Computed values

When B substituting for O in LiNbO2 in P63/mmc (1 in 16) is calculated with vdW-DF-cx (remark: doubtful: the moment doesn't fit the electron count, so bands are partly filled on this k-mesh), the net spin magnetic moment per cell is 0.527 Bohr magnetons and the maximum local spin moment is 0.130 Bohr magnetons.
We ran DFT-LDA on neutral antisite Co on the Ni sublattice (CoNi) in CuCoNiS4 in Imma (simulation box of 28 atoms) and found that its density of states within about 0.4 eV of the Fermi energy is 0.512 states/eV per atom.
When an In dopant on an Al site (InAl) in HfFePtAl in F-43m (1/8 substitution) is calculated with HSE06 hybrid DFT (remark: doubtful), the ΔE_sub is -1.19 eV.
When a (10-10) slab of IrPd2Te6 in P-31m (film 12.3 angstroms in thickness) is calculated with r2SCAN+SOC (remark: doubtful: it includes the strain energy of another functional's geometry), the surface energy σ is 0.64 J/m2.
When a Br dopant on a Te site (BrTe) (site 2 of 3) in Pb2SeTe in Pm (1/6 substitution) is calculated with r2SCAN meta-GGA (remark: doubtful), the ΔE_sub is -0.48 eV.
We ran PET-OMat-S (machine-learned potential) on Co2IrPtAl12 in Pm and found that its transverse elastic wave velocity in the polycrystal is 2.571 km/s and its elastic-constant Debye temperature TD is 346.3 K.
We ran OFR2 on Zr substituting for Ti in HfTiIr4Zn2 in P4/mmm (1 in 4) (remark: doubtful: it includes the strain energy of another functional's geometry) and found that its ΔE_sub is 0.28 eV.
We ran rev-vdW-DF2 on a two-dimensional structure of Sb4SSeTe4 in Cm (1 monolayer) (remark: doubtful) and found that its electron affinity is 4.27 eV.